Within HSE06, tetragonal BeCdGe<sub>2</sub>As<sub>4</sub> (I-4, no. 82) is found to have a theoretical energy gap of 1.0 eV.
hexagonal HgZn<sub>15</sub> (P-6m2, no. 187) was studied in r2SCAN+rVV10, where its theoretical energy gap equals 0.0 eV.
Within r2SCAN+rVV10, orthorhombic Cs<sub>2</sub>PdTe<sub>2</sub> (Immm, no. 71) is found to have a theoretical energy gap of 1.0 eV.
tetragonal Ra<sub>2</sub>InSb<sub>2</sub>F (P-4m2, no. 115) was studied in HSE06, where its theoretical energy gap equals 0.4 eV.
Rb2HgCd2Te4 (Ibam) was studied in r2SCAN+rVV10, where its theoretical energy gap equals 1.6 eV.
InGaAl2P4 (Pmn21) was studied in HSE06, where its theoretical energy gap equals 2.2 eV.
monoclinic V<sub>2</sub>Mo<sub>2</sub>O<sub>11</sub> (C2/m, no. 12) was studied in HSE06, where its theoretical energy gap equals 1.8 eV.
tetragonal Mg<sub>3</sub>HgTe<sub>4</sub> (I-42m, no. 121) was studied in G0W0 with spin-orbit coupling, where its theoretical energy gap equals 2.6 eV.
Within HSE06, Ca2Y2HfSi3O13 (P-1) is found to have a theoretical energy gap of 5.7 eV.
PaFeRu2 (I4/mmm) was studied in r2SCAN, where its theoretical energy gap equals 0.0 eV.
Within HSE06, monoclinic BaSnSeS (P2<sub>1</sub>/c, no. 14) is found to have a theoretical energy gap of 2.1 eV.
CoPO4 (Cmcm) was studied in r2SCAN, where its theoretical energy gap equals 1.0 eV.
Within HSE06, Cs5LiY6Se12 (P321) is found to have a theoretical energy gap of 2.7 eV.
Within HSE06, monoclinic Bi<sub>3</sub>Mn<sub>2</sub>SbSeS<sub>7</sub> (P2<sub>1</sub>/m, no. 11) is found to have a theoretical energy gap of 1.6 eV.
Rb2Ti2Nb5O10 (I4/mmm) was studied in r2SCAN, where its theoretical energy gap equals 0.0 eV.
tetragonal Au<sub>2</sub>TlSn<sub>2</sub> (I4/mmm, no. 139) was studied in r2SCAN+rVV10, where its theoretical energy gap equals 0.0 eV.
tetragonal ZnAu<sub>2</sub>O<sub>4</sub> (I4<sub>1</sub>/amd, no. 141) was studied in HSE06, where its theoretical energy gap equals 2.5 eV.
Lu2Mo3O12 (P-421m) was studied in HSE06, where its theoretical energy gap equals 5.0 eV.
Within HSE06, rhombohedral NaSr<sub>4</sub>Cu<sub>2</sub>Si<sub>2</sub>Cl<sub>3</sub> (R-3m, no. 166) is found to have a theoretical energy gap of 0.0 eV.
cubic Ag<sub>7</sub>GeS<sub>6</sub> (P2<sub>1</sub>3, no. 198) was studied in HSE06, where its theoretical energy gap equals 0.0 eV.
ThZr5C3N3 (P21/m) was studied in r2SCAN, where its theoretical energy gap equals 0.0 eV.
rhombohedral YAuS<sub>2</sub> (R-3m, no. 166) was studied in HSE06, where its theoretical energy gap equals 2.8 eV.
Within HSEsol, monoclinic MgAlGeN<sub>3</sub> (P2<sub>1</sub>, no. 4) is found to have a theoretical energy gap of 4.6 eV.
triclinic Zr<sub>3</sub>Ti<sub>3</sub>Mo<sub>4</sub>Te<sub>3</sub>Se<sub>7</sub>S<sub>10</sub> (P1, no. 1) was studied in r2SCAN+rVV10, where its theoretical energy gap equals 0.0 eV.
cubic Ru<sub>10</sub>Ir<sub>17</sub> (F-43m, no. 216) was studied in PBEsol, where its theoretical energy gap equals 0.0 eV.
Within HSEsol, monoclinic Na<sub>20</sub>Ag<sub>3</sub>CuGe<sub>8</sub>Se<sub>28</sub> (P2, no. 3) is found to have a theoretical energy gap of 2.0 eV.
monoclinic LiBaLaWO<sub>6</sub> (Pc, no. 7) was studied in HSE06, where its theoretical energy gap equals 4.7 eV.
monoclinic EuAg<sub>12</sub>Cd<sub>5</sub>Sn<sub>5</sub>SiTe<sub>12</sub>Se<sub>12</sub> (C2, no. 5) was studied in HSE06, where its theoretical energy gap equals 0.7 eV.
Gd16MnSi7O40 (P1) was studied in HSE06, where its theoretical energy gap equals 2.9 eV.
LiCa2AlAs2Se (P2/m) was studied in DD-r2SCANH with spin-orbit coupling, where its theoretical energy gap equals 1.9 eV.
orthorhombic Be<sub>4</sub>Se<sub>3</sub>S (Pmn2<sub>1</sub>, no. 31) was studied in HSE06, where its theoretical energy gap equals 4.2 eV.
Within HSE06, orthorhombic CsCu<sub>2</sub>VS<sub>4</sub> (Ama2, no. 40) is found to have a theoretical energy gap of 2.2 eV.